First-principles data

- MoWS2Se2 in P3m1, #156, Ta at the W position (Ta_W), 1/4 substitution: rVV10 (remark: doubtful: it includes the strain energy of another functional's geometry) energy of substitution -0.7 eV
- 3C-SiC, B at the Si position (B_Si), 1/16 substitution: WC (remark: doubtful: it includes the strain energy of another functional's geometry) energy of substitution 2.3 eV
- ordered CdSe0.5Te0.5 in P3m1, #156, Sb at the Se position (Sb_Se), 1/9 substitution: LAK (remark: doubtful: it includes the strain energy of another functional's geometry) energy of substitution 2.3 eV
- AlLaO3 in Imma, #74, Sn at the Al position (Sn_Al), 1/8 substitution: GGA-PBEsol energy of substitution 7.2 eV
- GaInSeTe in P3m1, #156, N at the Se position (N_Se) (next to 3 In), 1/8 substitution: MACE-MPA-0+D3(BJ) (machine-learned potential) energy of substitution 2.4 eV
- WTeO6 in R-3, #148, Mo at the W position (Mo_W), 1 in every 4, with +1% equibiaxial strain parallel to (0001) in the ordered crystal's frame: PET-OMAD-S (machine-learned potential) energy of substitution 1.0 eV
- Be3CdO4 in Pm, In substituting for Cd, 1 in 4: r²SCAN (remark: doubtful: it includes the strain energy of another functional's geometry) energy of substitution 0.5 eV
- ordered Hf0.5Ti0.5Si in P2_1/m, #11, Nb at the Hf position (Nb_Hf), 1/8 substitution: GGA-PBE energy of substitution 0.3 eV
- MgZnO2 in R-3m, N substituting for O, 1 in 14: GGA-PBEsol energy of substitution 5.1 eV
- GeSi4 in Cm, Al substituting for Si (site 6 of 8), 1 in 24: GGA-PBE energy of substitution 0.7 eV
- CSi3 in Pm, As substituting for Si (site 9 of 9), 1 in 18: GGA-PBEsol energy of substitution 1.3 eV
- perovskite MgCNi3, P at the C position (P_C), 1/8 substitution: PET-OMAD-S (machine-learned potential) energy of substitution -0.5 eV
- Hf3Mg2O8 in P6_3mc, #186, Cu at the Mg position (Cu_Mg) (4-fold site), 1/4 substitution: SevenNet-0 (machine-learned potential) energy of substitution 4.7 eV
- Ge-I, Ga at a substitutional site (Ga_Ge), 1/32 substitution: LDA (remark: doubtful) energy of substitution 0.0 eV
- ordered Sn0.75Si0.25C in P-43m, #215, P at the C position (P_C), 1/16 substitution: GGA-PBEsol energy of substitution 0.5 eV
- SnMg4SiO8 in F-43m, #216, Ga at the Mg position (Ga_Mg), 1/8 substitution: rSCAN (remark: doubtful: it includes the strain energy of another functional's geometry) energy of substitution 4.3 eV
- Li4SrSe2Br2 in P4/mmm, Cl substituting for Se, 1 in 8: GGA-PBEsol energy of substitution 0.4 eV
- AlFe2V in Fm-3m, #225, Mn at the Fe position (Mn_Fe), 1/16 substitution: GGA-PBEsol energy of substitution 0.4 eV
- CdCa3O4 in Cmmm, #65, Cl at the O position (Cl_O) (next to 5 Ca and 1 Cd), 1/16 substitution: PBE+D3(BJ) (remark: doubtful: it includes the strain energy of another functional's geometry) energy of substitution 3.6 eV
- Co4NbTi in F-43m, #216, W at the Nb position (W_Nb), 1/4 substitution: GGA-PBE energy of substitution 0.7 eV
- Zr2HfSe6 in P-1, #2, Bi at the Hf position (Bi_Hf), 1/4 substitution: LDA (remark: doubtful: it includes the strain energy of another functional's geometry) energy of substitution 3.6 eV
- YSi2 in P6/mmm, #191, Ga at the Si position (Ga_Si), 1/16 substitution: PET-MAD-S 1.6 (machine-learned potential) energy of substitution -0.3 eV
- GaAl5As6 in P3m1, Si substituting for Ga, 1 in 4: GGA-PBEsol energy of substitution 1.2 eV
- Cu7InO4 in C2/m, #12, N at the O position (N_O) (4-fold site), 1/12 substitution: GGA-PBEsol energy of substitution 2.2 eV
- Y2Te5 in P21/m, Se substituting for Te (site 4 of 5), 1 in 20: SevenNet-0 (machine-learned potential) (remark: doubtful: it includes the strain energy of another functional's geometry) energy of substitution -0.4 eV
- Sn2Ge3 in Cm, As substituting for Ge (site 6 of 6), 1 in 18: r²SCAN (remark: doubtful: it includes the strain energy of another functional's geometry) energy of substitution 0.4 eV
- GeSi3C3Sn in P3m1, #156, Al at the Ge position (Al_Ge), 1/4 substitution: LDA (remark: doubtful: it includes the strain energy of another functional's geometry) energy of substitution 0.0 eV
- Heusler VMn2Al in Fm-3m, Ge substituting for Al, 1 in 8: PET-OMat-S (machine-learned potential) energy of substitution 0.1 eV
- ReWO6 in P4/mmm, #123, vanadium at the W position, 1/4 substitution: r²SCAN (remark: doubtful: it includes the strain energy of another functional's geometry) energy of substitution 0.8 eV
- GeC3O8 in C2, #5, Ga at the C position (Ga_C) (site 2 of 2), 1/6 substitution: TPSS (remark: doubtful: it includes the strain energy of another functional's geometry) energy of substitution -2.1 eV
- In3Ag in P6_3/mmc, #194, Ni at the Ag position (Ni_Ag), 1/6 substitution: GGA-PBE (remark: doubtful: it includes the strain energy of another functional's geometry) energy of substitution 0.2 eV
- ScFeGe in P31m, Ru substituting for Fe, 1 in 9: rev-vdW-DF2 (remark: doubtful: it includes the strain energy of another functional's geometry) energy of substitution -0.5 eV